Simulation summary

mBJ predicts that substitutional copper on the magnesium site (Cu_Mg) in tetragonal magnesium hydride (sublattice concentration 1/16) has a net spin moment of the cell of 1 μB and a largest spin moment on one atom of 0.561 μB.

Measurements on bulk PdSi (B31, Pnma) find a band gap of 0 eV (a metal, no gap). r2SCAN+rVV10+SOC predicts that orthorhombic palladium monosilicide(001) surface (18.3 Å thick film) has a computed band gap of 0.0 eV.

Experimentally, NiSi (Pnma) has a work function of 4.82 eV. vdW-DF-C09 gives B31 nickel monosilicide(100) surface (10.4 Å thick film) a work function of 4.8 eV.

DFT (r2SCAN) predicts that the (010) surface of Ga3AlN2P2 (Cm) (3.5 Å film) has an electron affinity of 3.2 eV.

hybrid DFT (HSE06) gives ordered YSc₂Al₀.₅Ga₀.₅N₄ (Cmmm) (remark: doubtful: it includes the strain energy of another functional's geometry) an energy of mixing from YSc2AlN4 and YSc2GaN4 in the I4/mmm structure of -2.798 meV/atom.

PBE+D3(BJ) gives In2Si2O7 (C2/m) a formation energy of -2.2 eV per atom.

SevenNet-l3i5 (machine-learned potential) predicts that HfCoNiSi2 (C2/m) has a formation energy of -0.8 eV per atom.

DFT (r2SCAN) gives the (010) surface of Sc3AlN4 (C2/m) (7.8 Å film) a computed smallest direct gap of 0.937 eV.

DFT (r2SCAN) predicts that ordered Ga₀.₂Al₀.₈Sb(010) surface (Imm2) (10.9 Å thick film) has a surface energy of 0.7 J/m².

DFT (PBEsol) predicts that a (0001) film of AgMg3 (about 12 Å thick, with Zn for the outermost Ag) has a computed band gap of 0.0 eV.

DFT (r2SCAN) gives cubic sodium bismuthide(110) surface (16.1 Å thick film) an ionization potential of 3.4 eV.

DFT (r2SCAN) gives substitutional iron on the molybdenum site (Fe_Mo) in MoHfSi₂C₄ (P3m1) (sublattice concentration 1/4) a substitution energy of 0.5 eV.

DFT (PBEsol) predicts that the (11-20) surface of CdHg4Te5 (R3m) (9.2 Å film) has a mean distance to the nearest neighbour of 2.768 Å, a distance between the film's outermost nuclei of 7.471 Å and a shortest distance between two atoms of 2.758 Å.

DFT-LDA predicts that MoW₂O₉ (Cmmm) (remark: doubtful: it includes the strain energy of another functional's geometry) has a formation energy of -2.3 eV per atom.

DFT (PBE) predicts that Al₃P₂As (Imm2) has a lattice constant a of 3.949 Å, a lattice constant b of 11.85 Å, a lattice constant c of 5.583 Å, a density of 2.770 g/cm³, a mean distance to the nearest neighbour of 2.400 Å and a shortest distance between two atoms of 2.388 Å.

DFT (PBE) gives the (010) facet of YNbO₄ (yttrium niobate) (P2/c) (10.8 Å thick film) an ionization potential of 6.8 eV.

DFT (PBEsol) predicts that a neutral C vacancy in Nb4C2PS (P-6m2) (under +2.4% of biaxial strain in the (0001) plane, 32-atom cell) has a density of states within about 0.4 eV of the Fermi level of 0.393 states/eV per atom.

DFT (PBEsol) predicts that the (001) surface of VW2 (Fmmm) (19.5 Å film) has a mean distance to the nearest neighbour of 2.601 Å, a distance between the film's outermost nuclei of 17.09 Å and a shortest distance between two atoms of 2.559 Å.

DFT-LDA gives Zn substituting for In (site 3 of 3) in ScIn3O6 (R3) (1 in 12) a net spin moment of the cell of 0.998 μB and a largest spin moment on one atom of 0.097 μB.

PET-OMat-S (machine-learned potential) gives In2GaSb3 (I-4m2) a bulk modulus of 37 GPa.

DFT (PBE) predicts that MoWSi2O8 (Immm) (remark: doubtful: it includes the strain energy of another functional's geometry) has a formation energy of -2.2 eV per atom.

DFT (PBEsol) gives ZrHfInTlO₆ (Cm) a mean distance from Zr to its 4 nearest neighbours of 1.974 Å and a mean distance from Hf to its 4 nearest neighbours of 1.952 Å.

DFT (PBEsol) predicts that a neutral indium vacancy (V_In) (next to 4 As) in ordered In₀.₅Al₀.₅As₀.₅Sb₀.₅ (P3m1) (36-atom supercell, referenced to the pure elements) has a formation energy of 2.9 eV.

PET-OMat-S (machine-learned potential) gives CoFe₂Mn(110) surface (P4mm) (3.9 Å thick film) a surface energy of 2.5 J/m².

DFT (PBEsol) predicts that GaAl₄InN₆ (Cm) has a static dielectric constant of 10.

DFT-LDA predicts that TaWSi₄ (Cmmm) has a computed band gap of 0.0 eV.

DFT-LDA predicts that a neutral Li interstitial in HfNCl (R-3m) (under +1.6% of biaxial strain in the (0001) plane (on the ordered crystal's own axes), 24-atom cell, from the pure elements) (remark: doubtful: it includes the strain energy of another functional's geometry) has a formation energy of -1.1 eV.

In experiments on AlAs (F-43m), the band gap is 2.16 eV (cubic, indirect). HSEsol gives zinc-blende aluminum arsenide a computed band gap of 2.1 eV.

RPBE gives Na2TaNbO6 (R3) a mean electron effective mass of 0.74 electron masses.

PET-OMat-S (machine-learned potential) predicts that Ga₃PAsSb(112̄0) surface (P3m1) (4.1 Å thick film) has a surface energy of 0.4 J/m².

DFT (PBEsol) gives a neutral Sr vacancy in SrAlGe (P-6m2) (24-atom cell, from the pure elements) a formation energy of 2.5 eV.

As measured, bulk PbTe (Fm-3m) has a band gap of 0.3 eV (approximate). HSE06@PBE gives the (001) surface of rock-salt PbTe (Fm-3m) (9.7 Å film) a computed band gap of 1.2 eV.